Lu2Si3N4O3 (P-421m) by GGA-PBE => elastic Debye temperature 548.0 K
trigonal AlGa3As4 (#156) by GGA-PBE => elastic Debye temperature 333.7 K
tetragonal B2PAs (#115) by r²SCAN => elastic Debye temperature 850.1 K
tetragonal TiZrPb2O6 (#123) by PET-OMat-S (machine-learned potential) => elastic Debye temperature 448.6 K